DFT results

[r²SCAN + spin-orbit coupling] SnO (Cmce), electrons: Seebeck coefficient at 900 K and a carrier concentration of 1e+18 cm⁻³ = -633 μV K⁻¹, Seebeck coefficient at 900 K and a carrier concentration of 1e+19 cm⁻³ = -435 μV K⁻¹, Seebeck coefficient at 900 K and a carrier concentration of 1e+20 cm⁻³ = -244 μV K⁻¹, Seebeck coefficient at 900 K and a carrier concentration of 1e+21 cm⁻³ = -96 μV K⁻¹
[r²SCAN + spin-orbit coupling] YBi(PO4)2 (#119), n-type conduction: Seebeck coefficient at 900 K and a carrier concentration of 1e+18 cm⁻³ = -771 μV K⁻¹, Seebeck coefficient at 900 K and a carrier concentration of 1e+19 cm⁻³ = -573 μV K⁻¹, Seebeck coefficient at 900 K and a carrier concentration of 1e+20 cm⁻³ = -375 μV K⁻¹, Seebeck coefficient at 900 K and a carrier concentration of 1e+21 cm⁻³ = -184 μV K⁻¹
[r²SCAN+rVV10] Ca4Se3S (#13), at 600 K: κ_ph = 4.5 W/(m·K), isotopically pure κ_ph = 4.5 W/(m·K), lattice thermal conductivity including grain-boundary scattering (100 nm grains) = 3.1 W/(m·K), lattice thermal diffusivity = 2.7 mm²/s, volumetric heat capacity at constant volume = 1.63 MJ/(m³ K), heat-capacity-weighted relative anharmonic linewidth (% of phonon frequency) = 2.2
[DFT (r2SCAN)] CdInPS (R3m), Cd 3d core level, reference: cadmium, in space group 194: binding energy relative to the valence band maximum = 404.48 eV, core-level binding energy shift = -0.72 eV, initial-state core-level shift = -1.68 eV, screening contribution to ΔE_B = 0.96 eV
[r²SCAN+U and PBEsol+U] V4SiSe4S4 (#216): stiffness matrix element C44 = 40.5 GPa, stiffness matrix element C55 = 40.0 GPa, stiffness matrix element C66 = 45.1 GPa, stiffness matrix element C15 = -0.8 GPa, stiffness matrix element C25 = 0.3 GPa, stiffness matrix element C35 = -1.1 GPa
[r²SCAN+U] InVF4 (#15): isochoric specific heat capacity (298 K) = 0.534 J/(g K)
[HSE06 + spin-orbit coupling] NaIO3 (sodium iodate) (#62), n-type conduction: Seebeck coefficient at 900 K and a carrier concentration of 1e+18 cm⁻³ = -742 μV K⁻¹, Seebeck coefficient at 900 K and a carrier concentration of 1e+19 cm⁻³ = -544 μV K⁻¹, Seebeck coefficient at 900 K and a carrier concentration of 1e+20 cm⁻³ = -347 μV K⁻¹, Seebeck coefficient at 900 K and a carrier concentration of 1e+21 cm⁻³ = -159 μV K⁻¹
[DFT (r2SCAN)] IrP2 (iridium diphosphide) (#14), at 600 K: cubic force at classical thermal amplitudes (% of harmonic) = 15, percentage share of four-phonon interactions in the scattering of heat-conducting phonons = 3, Wigner coherence term as a percentage of total κ_L = 1
[r²SCAN+U and HSE06] Bi6FeNb3O18 (#1) (remark: signs depend on the cell's orientation): piezoelectric coefficient d11 = 1.0 pC/N, piezoelectric coefficient d12 = -4.0 pC/N, piezoelectric coefficient d13 = 9.4 pC/N, piezoelectric coefficient d14 = -7.5 pC/N, piezoelectric coefficient d15 = -5.9 pC/N, piezoelectric coefficient d16 = -92.5 pC/N
[DFT (r2SCAN)] D03 FeCo3: average linear thermal expansion coefficient at 100 K = 4.4 ×10⁻⁶ K⁻¹, average linear thermal expansion coefficient at 200 K = 7.7 ×10⁻⁶ K⁻¹, average linear thermal expansion coefficient at 300 K = 8.7 ×10⁻⁶ K⁻¹, average linear thermal expansion coefficient at 400 K = 9.1 ×10⁻⁶ K⁻¹, average linear thermal expansion coefficient at 500 K = 9.3 ×10⁻⁶ K⁻¹, average linear thermal expansion coefficient at 700 K = 9.5 ×10⁻⁶ K⁻¹
[r²SCAN + spin-orbit coupling] Y3BiO6 (#148), mobile holes (h⁺): Seebeck coefficient at 900 K and a carrier concentration of 1e+18 cm⁻³ = 746 μV K⁻¹, Seebeck coefficient at 900 K and a carrier concentration of 1e+19 cm⁻³ = 547 μV K⁻¹, Seebeck coefficient at 900 K and a carrier concentration of 1e+20 cm⁻³ = 348 μV K⁻¹, Seebeck coefficient at 900 K and a carrier concentration of 1e+21 cm⁻³ = 140 μV K⁻¹
[DFT (r2SCAN)] La4Bi2O9 (#1): isochoric specific heat capacity (298 K) = 0.288 J/(g K)